LDA gives InHgAs in C2/m, No. 12 (+2.4% [001] uniaxial strain, lateral dimensions fixed) a density of states within about 0.2 eV of the Fermi level of 0.305 states/eV per atom.

LAK gives Al₃Zn₂NiY₃ in P-62m, No. 189 (-2% axial strain in the [0001] direction) a density of states within about 0.2 eV of the Fermi level of 0.533 states/eV per atom.

HISS predicts that Rb₃K₃H₄Br₂ in C2, No. 5 has a bulk modulus of 13 GPa.

PBEsol gives Ag₆AsPSe₈ in Pm, No. 6 (remark: doubtful: the gap is so narrow that the bands may be crossed or inverted) a calculated smallest direct gap of 0.132 eV.

BEEF-vdW predicts that Mn5Fe6Si in Immm has a net magnetic moment of 1.4 μB per atom.

PBEsol predicts that Zn₂Pb₃Se₂Te₃ in Immm, No. 71 has a formation energy of -0.3 eV per atom.

HSE06 gives Fr3CuAg2As2 in C2/m a volume of 35 Å³ per atom.

PBEsol+SOC predicts that Au₅Fe₂Si in Pbam, No. 55 (remark: not the ground state) has a density of states within about 0.4 eV of the Fermi level of 0.900 states/eV per atom, a largest spin moment on one atom of 2.954 μB and a largest orbital moment on one atom, in size of 0.052 μB.

MACE-MPA-0 (machine-learned potential) gives Y3Ni4Ge4 in Immm a shear modulus (Hill average) of 68.39 GPa, a Young's modulus (Hill average) of 170.6 GPa, a Poisson's ratio (Hill average) of 0.247, a longitudinal speed of sound in a polycrystal of 5.399 km/s, a transverse speed of sound in a polycrystal of 3.129 km/s and an elastic Debye temperature of 401.2 K.

PBEsol gives InPd₃NiLa in R3m, No. 160 a bulk modulus of 134 GPa.

PBEsol predicts that Cu₄AgPt₃ in Pmm2, No. 25 (-2% axial strain in the [010] direction) has a volume of 13 Å³ per atom.

MS-PBEl predicts that WYN₃ in C2/m, No. 12 (remark: doubtful: it includes the strain energy of another functional's geometry) has a formation energy of -0.8 eV per atom.

OFR2 predicts that MoTiSe4 in Cmmm has a volume of 22 Å³ per atom.

r2SCAN+D3(BJ) predicts that Ta3SBr7 in Cm (-3% uniaxial strain along [010]) has a longest distance from Ta to its first shell of neighbours of 2.844 Å and a mean transverse strain of 0.702 %.

r2SCAN predicts that CrCo3 in Pmmn (remark: doubtful) has a lowest optical phonon at the zone centre (negative if imaginary) of 139.2 cm⁻¹.

SOGGA predicts that Cd₃STe₂ in Imm2, No. 44 ((001) plane strained biaxially by -1%) has a hole mass (harmonic mean over directions) of 0.151 m_e, an energy relative to the unstrained cell of 0.946 meV/atom and a mean in-plane stress, positive in tension of -0.426 GPa.

HSE06+D3(BJ) predicts that SbNSe in P21/c (+2% biaxial strain in the (001) plane, other dimensions held) has a calculated band gap of 1.7 eV.

MACE-MPA-0 (machine-learned potential) predicts that HfO₂ in Pbca, No. 61 has a formation energy of -3.7 eV per atom. When HfO2 (phase not stated) is measured, the formation enthalpy is -1113 kJ/mol (298 K).

PBEsol gives Mn₄CaBaP₄ in Pm, No. 6 (remark: doubtful) a net magnetic moment of 0.2 μB per atom.

vdW-DF3-opt2 gives ε-InSe a shear modulus (Hill average) of 14.73 GPa, a Young's modulus (Hill average) of 37.35 GPa, an energy relative to the P63/mmc structure of -1.47 meV/atom and a Poisson's ratio (Hill average) of 0.268.

r2SCAN predicts that Al3Mo2Cu in P4/mmm (on the lattice of Ti3Mo2Cu) has a mean distance to the nearest neighbour of 2.694 Å and a mean distance from the Al site to its 14 nearest neighbours of 2.891 Å.

r2SCAN predicts that Co4PtAl5 in P4/mmm (+1.6% biaxial strain in the (001) plane) has a volume of 12 Å³ per atom.

HSE06 gives PdNiCa₂O₆ in R-3, No. 148 (R-3-ordered, unlike-pair fraction 100%) a volume of 12 Å³ per atom.

GFN1-xTB (tight binding) gives W₃NbS₄Se₄ in Imm2, No. 44 (+1% axial strain in the [001] direction) a volume of 18 Å³ per atom.